Calculated properties

B diffusion along the coincidence interface of Rh(111) with Si-terminated 3C-SiC(111), matched at 4:3 surface cells, rotated by 30°, SiC strained by 0.7% and 0.7% / DFT-PBEsol (remark: the same calculation in r2SCAN missed its lab check; an idealized interface) / migration barrier of the interstitial B (along [-101]) 1.63 eV / migration barrier of the interstitial B (along [1-21]) 1.63 eV
B diffusion along the coincidence interface of Rh(111) with two sheets of graphene, supercell with 13:16 surface unit cells, rotation angle 13.9°, in-plane strains in graphene of -1.6% and -1.6% / rev-vdW-DF2 (remark: the same calculation in r2SCAN missed its lab check; an idealized interface) / migration barrier of the interstitial B (along [-101]) 0.60 eV / migration barrier of the interstitial B (along [1-21]) 0.60 eV
B diffusion along the Σ5 (210)[001] symmetric tilt grain boundary in fcc Rh / DFT-PBEsol (remark: the same calculation in r2SCAN missed its lab check) / migration barrier of the interstitial B (along [001]) 1.46 eV / migration barrier of the interstitial B (along [1-20]) 1.96 eV